As₅Li₁₁Ti (Cm, No. 8) / HSE06 / computed min. direct gap: 1.40 eV / computed band gap including spin-orbit coupling: 1.07 eV
NaGd2Te3 (Immm) / HSE06 (remark: without scattering by electrons or spins, k-mesh untested; metallic, and in good metals electrons carry most of the heat; the lattice part leaves out scattering by electrons, so may be too high) / HSE06 lattice thermal conductivity in the a direction at room temperature from the phonon BTE: 3.90 W/(m·K) / b-axis lattice thermal conductivity at room temperature (HSE06, phonon BTE): 6.07 W/(m·K) / c-axis lattice thermal conductivity at room temperature from the Boltzmann transport equation with HSE06: 3.42 W/(m·K) / isotopically pure mean κL at room temperature (HSE06, BTE): 4.51 W/(m·K) / phonon thermal conductivity in the direction of highest conductivity at room temperature from HSE06 Boltzmann transport calculations: 6.07 W/(m·K)
Rh₂Sn(210) slab (Pnma, No. 62) / r2SCAN+rVV10 / vacuum work function: 4.73 eV
F₁₂Hg₄K₃ (Pm, No. 6) / r2SCAN+rVV10 / plasma energy along the a direction: 1.66 eV / ħω_p,b: 2.00 eV / Drude plasma frequency for E ∥ c: 1.62 eV / largest principal plasma frequency: 2.00 eV